Simulation summary

Within PBEsol on HSE06 geometries, Mg on Al's site next to Zr on Al's site in wurtzite AlN in P63mc (charge -1, spin 1/2, about Cs symmetry, nucleus: N with 3 Al at 1.86 to 1.87 Å and 1 Zr at 2.25 Å, 2.25 Å from the atom with the most spin) is found to have an isotropic ¹⁴N hyperfine coupling a of -3.06 MHz, an axial ¹⁴N hyperfine coupling b (A∥ = a + 2b) of 1.33 MHz, a quadrupole coupling eQVzz/h of ¹⁴N of 0.28 MHz and a net spin on the atom (in its Voronoi cell) of 0.052 electrons.
Within HSE06, the Be-B pair (Be_{B}–B_{N}) in h-BN in P63/mmc (at the measured lattice, charge 0, spin 1/2, about Cs symmetry, nucleus: N with 3 B at 1.49 Å and 1 Be at 1.92 Å, 3.6 Å from the atom with the most spin) is found to have an isotropic ¹⁴N hyperfine coupling a of 2.36 MHz, an axial ¹⁴N hyperfine coupling b (A∥ = a + 2b) of 0.55 MHz, a quadrupole coupling eQVzz/h of ¹⁴N of 0.12 MHz, a field-gradient asymmetry η of 0.38, a net spin on the atom (in its Voronoi cell) of 0.008 electrons and a net s spin on the atom (in its PAW sphere) of 0.001 electrons.
The F-B pair (F_{N}–B_{Ga}) in wurtzite GaN (charge +1, spin 1/2, about C1 symmetry, nucleus: N with 4 Ga at 1.93 to 1.96 Å, 1.96 Å from the atom with the most spin) was studied in HSE06 (remark: this charge is never the stable one), where its isotropic ¹⁴N hyperfine coupling a equals 39.7 MHz, its axial ¹⁴N hyperfine coupling b (A∥ = a + 2b) equals 3.17 MHz, its quadrupole coupling eQVzz/h of ¹⁴N equals 0.41 MHz, its field-gradient asymmetry η equals 0.73, its net spin on the atom (in its Voronoi cell) equals 0.075 electrons and its net s spin on the atom (in its PAW sphere) equals 0.013 electrons.
Within HSE06, the O-Mg pair (O_{i}–Mg_{Si}) in β-Si3N4 (charge -1, spin 1/2, about Cs symmetry, nucleus: N with 2 Si at 1.64 to 1.65 Å and 1 Mg at 1.91 Å, 3.89 Å from the atom with the most spin) is found to have an isotropic ¹⁴N hyperfine coupling a of 2.03 MHz, an axial ¹⁴N hyperfine coupling b (A∥ = a + 2b) of 0.69 MHz, a quadrupole coupling eQVzz/h of ¹⁴N of 1.61 MHz, a field-gradient asymmetry η of 0.32, a net spin on the atom (in its Voronoi cell) of 0.011 electrons and a net s spin on the atom (in its PAW sphere) of 0.001 electrons.
Within HSE06, vanadium incorporated on the Si sublattice in Si2N2O in Cmc21 (charge 0, spin 1/2, about C1 symmetry, nucleus: N with 2 Si at 1.71 to 1.72 Å and 1 V at 1.84 Å, 1.84 Å from the atom with the most spin) is found to have an isotropic ¹⁴N hyperfine coupling a of -6.84 MHz, an axial ¹⁴N hyperfine coupling b (A∥ = a + 2b) of -1.61 MHz, a net spin on the atom (in its Voronoi cell) of -0.005 electrons, a net s spin on the atom (in its PAW sphere) of -0.003 electrons and a net p spin on the atom (in its PAW sphere) of -0.018 electrons.